Computed values

1. MgNb2B6 (P6/mmm): vdW-DF-cx computed band gap 0.00 eV
2. 2H-LiTaS₂, under uniaxial strain of -1.5% in the [11̄00] direction: HSE06@PBE computed band gap 1.09 eV
3. Sn2Si5C (I-4), +3.6% biaxial strain in the (001) plane: MS2 (remark: doubtful: the gap is so narrow that the bands may be crossed or inverted) computed band gap 0.14 eV
4. BaMn2PAs (I4mm): PBEsol+DMFT computed band gap 0.00 eV
5. Bi₆S₂Te₇ (C2/m), -3% equibiaxial strain in (100): GW (G₀W₀@r2SCAN) computed band gap 0.95 eV
6. NaCl-type CdTe, -0.75% equibiaxial strain in (110): DFT-LDA computed band gap 0.00 eV; vs experiment: unstrained CdTe (F-43m): band gap = 1.49 eV (300 K)
7. Mg₂AgAlTe₄ (I4̄2m), -1% equibiaxial strain in (100): DSH computed band gap 2.97 eV
8. TaNbCr₄Mo₂ (P4̄m2): GGA-PBEsol computed band gap 0.00 eV
9. Au₂InSn₄ (R3̄m): HSE computed band gap 0.00 eV
10. Mo₅Al₂ (R3̄m): GGA-PBEsol computed band gap 0.00 eV
11. Ta₆PdGa (Pm3̄): MS-B86bl computed band gap 0.00 eV
12. V₂ZnO (Cmcm), using the Ti₂ZnO cell parameters: HSE computed band gap 0.00 eV
13. CdAl₈ (I4/mmm): SG4 computed band gap 0.00 eV
14. Ce₂Zn₁₇ (R3̄m): DFT-LDA computed band gap 0.00 eV; vs experiment: band gap = 0 eV (a metal, no gap)
15. CaZn2O3 (Immm), at 10 GPa: mBJ computed band gap 3.13 eV
16. NbW₂Al (P4/mmm), P4/mmm atomic arrangement with 33% mixed pairs: r2SCAN+SOC computed band gap 0.00 eV
17. L10 AuCu (P4/mmm), -4.5% biaxial strain in (100), no Poisson relaxation: rev-vdW-DF2 computed band gap 0.00 eV
18. Nb₃Co₄Ge₄ (Immm), using the Hf₃Co₄Ge₄ cell parameters: HSE computed band gap 0.00 eV
19. MnPtCu₂ (P4/mmm): r²SCAN computed band gap 0.00 eV
20. Ti₃Cr₂ (I4/mmm): optB88-vdW computed band gap 0.00 eV
21. K₂PbMnV₂O₈ (P3̄m1): PBEsol+DMFT computed band gap 3.04 eV
22. PbSrPBr (R3m): DSH computed band gap 2.20 eV
23. WMo (Fd3̄m): GGA-PBEsol computed band gap 0.00 eV
24. La₂MnPt₃As₄ (P4̄m2), spins antiparallel between neighbouring (001) planes: GGA-PBEsol computed band gap 0.00 eV